DFT results

Within HSE06-D3(BJ)//r2SCAN+rVV10 with a CCSD(T) cluster correction, the etch step (*O)2SiF2 + HF(g) → (*O)SiF3 + *OH (HF breaking the Si-O back bond) on α-quartz SiO$_2$(0001) with a surface F density of 9.7 nm⁻² (1.44 nm² cell) (remark: r2SCAN+rVV10 missed its lab check on barriers) is found to have an activation energy from the adsorbed state of 1.37 eV, a transition-state energy minus the sum of the isolated reactant energies of 1.13 eV and a backward barrier of 1.10 eV.
Within r2SCAN+rVV10, the etch step (*Si)SiH3 → *SiH + SiH2(g) (SiH2 leaving; once the site has reacted with 2 H2) on dimerized Si(100)-(2×1) with one terminal Si-H bond per dimer atom (1.18 nm² cell) (remark: this method missed its lab check on barriers; a lower path may exist; the products lie above the transition state; the saddle covers only part of the step) is found to have a reaction barrier of 1.66 eV and an overall reaction barrier, taken as the greatest climb from any state to a later one on the energy profile including desorption of 2.81 eV.